r2SCAN predicts that Fe2IrSi (space group F-43m) has a modulus of rigidity (G) of 71 GPa and a modulus of elasticity of 193 GPa.
r2SCAN predicts that Ta2MoOs (space group Fm-3m) has a modulus of rigidity (G) of 142 GPa and a modulus of elasticity of 364 GPa.